DFT results

Task: estimate the TDDFT on the F centre (PBE0, in an embedded cluster) result for fluorite-type magnesium fluoride.
Answer: mean F-center absorption energy (TDDFT) 4.32 eV, lowest F-center absorption energy (TDDFT) 4.32 eV and F-center band splitting (TDDFT) 0.00 eV

Task: estimate the TDDFT on the F centre (PBE0, in an embedded cluster) result for B1 lithium fluoride.
Answer: mean F-center absorption energy (TDDFT) 5.43 eV, lowest F-center absorption energy (TDDFT) 5.43 eV and F-center band splitting (TDDFT) 0.00 eV